PBEsol gives GeSiC (Cm) a DOS within ~0.4 eV of EF of 0.193 states/eV per atom. HSE06 predicts that a Mo atom occupying a Zr lattice site (Mo_Zr) in ordered Hf0.5Zr0.5N (P-6m2) (sublattice concentration 1/9) has a DOS within ~0.4 eV of EF of 0.212 states/eV per atom. MACE-MPA-0 (machine-learned potential) predicts that ZrTi3MoC4 (Cm) has a Voigt–Reuss–Hill shear modulus of 141.2 GPa, a Young's modulus (Voigt–Reuss–Hill average) of 349.4 GPa, a highest zone-center phonon frequency of the computed cell of 693.9 cm^-1, a Ti4MoC4–Zr4MoC4 mixing energy (I4/m endmembers as reference) of 39.85 meV per atom, a Poisson's ratio (Voigt–Reuss–Hill average) of 0.237 and a polycrystalline P-wave velocity of 8.345 km/s. r2SCAN+D3(BJ) predicts that HfTiSnSe2S4 (Cm) has a conduction-band effective mass of 0.76 m_e. PBEsol predicts that yttrium zinc silicide (Y3Zn2Si4) (C2/m) has a ΔEf of -0.7 eV/atom. r2SCAN gives a Sb atom occupying a Te lattice site (Sb_Te) (site 2 of 4) in Hg2ZnSTe2 (Cm) (sublattice concentration 1/12) an a-axis length of 14.71 Å, a b-axis lattice constant of 4.357 Å, a length of lattice vector c of 12.39 Å, a ⟨dNN⟩ (dopant site, 4-fold coordination) of 2.693 Å and an atomic volume change ΔΩ/Ω0 of -0.442 %. PET-OMAD-S (machine-learned potential) gives intermetallic Mg3YSc3 (P63/m) a bulk elastic modulus of 43 GPa. PET-OMat-S (machine-learned potential) predicts that intermetallic CaPt2Ga2 (I4/mmm) has an atomic volume of 20 Å³/atom. SevenNet-0 (machine-learned potential) gives a neutral missing Ag atom (v_Ag) in intermetallic AgCu9 (Pmmm) (40-atom supercell, Cu-rich conditions) a formation energy of 1.0 eV. r2SCAN+rVV10 gives a Sc atom occupying a Mo lattice site (Sc_Mo) (10-fold site) in ordered W0.5Mo0.5STe (Pmm2) (sublattice concentration 1/4) an a-axis length of 3.302 Å, a b-axis lattice constant of 13.73 Å, a length of lattice vector c of 5.896 Å, a ⟨dNN⟩ (dopant site, 2-fold coordination) of 2.441 Å and an atomic volume change ΔΩ/Ω0 of 1.402 %. PBEsol predicts that a neutral missing Ga atom (v_Ga) (site 2 of 3) in intermetallic MnGa6 (Cmcm) (28-atom simulation cell) has an average nearest-neighbor outward relaxation at the defect site of -0.103 Å and a maximum host-atom displacement Δr_max of 0.400 Å. r2SCAN+D3(BJ)-ATM predicts that a Ge atom occupying an O lattice site (Ge_O) (site 1 of 4) in calcium gallium oxide (CaGa4O7) (C2/c) (sublattice concentration 1/14) has a substitution energy E_sub of 7.2 eV. MACE-MPA-0 (machine-learned potential) gives a neutral missing Rh atom (v_Rh) in rubidium lithium rhodium hydride (Rb2LiRhH6) (P-3m1) (60-atom supercell, elemental reference states) a formation energy of 5.6 eV. MACE-MPA-0 (machine-learned potential) predicts that MgCdSc3Ag (I4/mmm) has a Voigt–Reuss–Hill shear modulus of 30.60 GPa, a Young's modulus (Voigt–Reuss–Hill average) of 78.33 GPa, a highest zone-center phonon frequency of the computed cell of 229.3 cm^-1, a Mg2Sc3Ag–Cd2Sc3Ag mixing energy (P4/mmm endmembers as reference) of -4.496 meV per atom, a Poisson's ratio (Voigt–Reuss–Hill average) of 0.280 and a polycrystalline P-wave velocity of 4.557 km/s. r2SCANh gives a C atom occupying a S lattice site (C_S) in rock-salt cadmium(II) sulfide (sublattice concentration 1/16) (remark: doubtful: the moment doesn't fit the electron count, so bands are partly filled on this k-mesh) a calculated widest DOS gap near the Fermi level EF of 0.569 eV, a calculated occupied-unoccupied gap of 0.000 eV, a net magnetic moment of the simulation cell (spin only) of 1.498 μ_B and a maximum local spin moment of 0.505 μ_B. When undoped CdS (phase not stated) is measured, the band gap is 2.42 eV (direct, bulk). SOGGA predicts that gadolinium copper germanide (GdCuGe) (P63/mmc) has a DOS within ~0.2 eV of EF of 0.290 states/eV per atom, a spin polarization near the Fermi level of 52.19 % and a maximum local spin moment of 6.813 μ_B.